Computed values

Within ωB97X-D3(BJ), gaseous Cu(NMe2)2⁺ (singlet, cation of: bis(dimethylamido)copper) (remark: a ground state's spin is unsure) is found to have a ZPE correction of 4.395 eV.

gaseous ZrCl4(PMe3)⁺ (doublet, cation of: tetrachloro(trimethylphosphine)zirconium) was studied in ωB97X-D3(BJ), where its ZPE correction equals 3.254 eV.

Within ωB97X-D3(BJ), gaseous NiF2⁻ (doublet, anion of: nickel difluoride) is found to have a ZPE correction of 0.087 eV.

gaseous RhI⁺ (quartet, cation of: rhodium monoiodide) was studied in ωB97X-D3(BJ) (remark: a ground state's spin is unsure), where its ZPE correction equals 0.013 eV and its harmonic frequency ωe equals 210 1/cm.

Within ωB97X-D3(BJ), gaseous RuH2(PF3)3 (name: dihydridotris(trifluorophosphine)ruthenium) is found to have a ZPE correction of 1.327 eV.

gaseous AlCl2(OPh) (name: dichloro(phenoxo)aluminium) was studied in ωB97X-D3(BJ), where its ZPE correction equals 2.710 eV.

Within ωB97X-D3(BJ), gaseous GeF2Cl⁺ (singlet, cation of: chlorodifluorogermyl radical) is found to have a ZPE correction of 0.176 eV.

gaseous SF5⁻ (singlet, anion of: sulfur pentafluoride) was studied in ωB97X-D3(BJ), where its ZPE correction equals 0.342 eV, its lowest normal-mode frequency (harmonic) equals 246 1/cm and its highest harmonic vibrational frequency equals 814 1/cm.

gaseous LaCl3(NCMe) (name: (acetonitrile)trichlorolanthanum) was studied in ωB97X-D3(BJ), where its ZPE correction equals 1.353 eV.

Within ωB97X-D3(BJ), gaseous CBr⁺ (singlet, cation of: bromomethylidyne radical) is found to have a ZPE correction of 0.064 eV and a harmonic frequency ωe of 1027 1/cm.

Within ωB97X-D3(BJ), gaseous ScCl2(SMe) (name: dichloro(methanethiolato)scandium) is found to have a ZPE correction of 1.137 eV, a lowest normal-mode frequency (harmonic) of 51 1/cm and a highest harmonic vibrational frequency of 3178 1/cm.

Within ωB97X-D3(BJ), gaseous ZnH⁻ (singlet, anion of: zinc monohydride) is found to have a ZPE correction of 0.061 eV and a harmonic frequency ωe of 986 1/cm.

gaseous Ni(NMe2) (name: (dimethylamido)nickel) was studied in ωB97X-D3(BJ), where its ZPE correction equals 2.213 eV.

Within ωB97X-D3(BJ), gaseous RhF5⁺ (quartet, cation of: rhodium pentafluoride) is found to have a ZPE correction of 0.330 eV, a lowest normal-mode frequency (harmonic) of 129 1/cm and a highest harmonic vibrational frequency of 766 1/cm.

gaseous ZnCl2(PMe3)⁺ (doublet, in loosely held pieces, cation of: dichloro(trimethylphosphine)zinc) was studied in ωB97X-D3(BJ), where its ZPE correction equals 3.161 eV.

Within ωB97X-D3(BJ), gaseous Si(SH)2⁺ (doublet, cation of: bis(sulfanyl)silicon) is found to have a ZPE correction of 0.544 eV, a lowest normal-mode frequency (harmonic) of 128 1/cm and a highest harmonic vibrational frequency of 2704 1/cm.

Within ωB97X-D3(BJ), gaseous InCl2(AsH3)⁺ (singlet, cation of: (arsine)dichloroindium) is found to have a ZPE correction of 0.752 eV, a lowest normal-mode frequency (harmonic) of 48 1/cm and a highest harmonic vibrational frequency of 2398 1/cm.

Within ωB97X-D3(BJ), gaseous NbI5 (name: niobium pentaiodide) is found to have a ZPE correction of 0.098 eV, a lowest normal-mode frequency (harmonic) of 13 1/cm and a highest harmonic vibrational frequency of 275 1/cm.

Within ωB97X-D3(BJ), gaseous SiCl(NH3) (name: amminechlorosilicon) is found to have a ZPE correction of 1.098 eV, a lowest normal-mode frequency (harmonic) of 128 1/cm and a highest harmonic vibrational frequency of 3606 1/cm.

gaseous SiH3(NHMe) (name: (methylamino)silane) was studied in ωB97X-D3(BJ), where its ZPE correction equals 2.168 eV.

Within ωB97X-D3(BJ), gaseous TeF3⁺ (singlet, cation of: tellurium trifluoride) is found to have a ZPE correction of 0.189 eV.

gaseous Zr(O)H⁻ (singlet, anion of: hydridooxozirconium) was studied in ωB97X-D3(BJ), where its ZPE correction equals 0.179 eV.

Within ωB97X-D3(BJ), gaseous CuCl(C2Me2)⁺ (doublet, cation of: (2-butyne)chlorocopper) is found to have a ZPE correction of 2.373 eV.

Within ωB97X-D3(BJ), gaseous MeCHO (name: acetaldehyde) is found to have a ZPE correction of 1.522 eV, a lowest normal-mode frequency (harmonic) of 162 1/cm and a highest harmonic vibrational frequency of 3178 1/cm.

gaseous Hf(NCO)2⁺ (doublet, cation of: bis(isocyanato)hafnium) was studied in ωB97X-D3(BJ), where its ZPE correction equals 0.727 eV, its lowest normal-mode frequency (harmonic) equals 31 1/cm and its highest harmonic vibrational frequency equals 2382 1/cm.

gaseous SiEt2Cl⁺ (singlet, cation of: chlorodiethylsilicon) was studied in ωB97X-D3(BJ), where its ZPE correction equals 3.641 eV.

gaseous NiCl2(NH3)⁻ (doublet, anion of: amminedichloronickel) was studied in ωB97X-D3(BJ), where its ZPE correction equals 1.068 eV, its lowest normal-mode frequency (harmonic) equals 51 1/cm and its highest harmonic vibrational frequency equals 3648 1/cm.

Within ωB97X-D3(BJ), gaseous Zr(NH2)(NMe2)2⁺ (singlet, cation of: amidobis(dimethylamido)zirconium) is found to have a ZPE correction of 5.178 eV.

gaseous Ta(NtBu)H2⁺ (singlet, cation of: (tert-butylimido)dihydridotantalum) was studied in ωB97X-D3(BJ), where its ZPE correction equals 3.836 eV.

Within ωB97X-D3(BJ), gaseous MoO2Cl2(AsH3)⁺ (doublet, cation of: (arsine)dichlorodioxomolybdenum) is found to have a ZPE correction of 0.930 eV.

Within ωB97X-D3(BJ), gaseous Zn(iPr) (name: isopropylzinc) is found to have a ZPE correction of 2.507 eV.

Within ωB97X-D3(BJ), gaseous ZnPh⁻ (singlet, anion of: phenylzinc) is found to have a ZPE correction of 2.404 eV.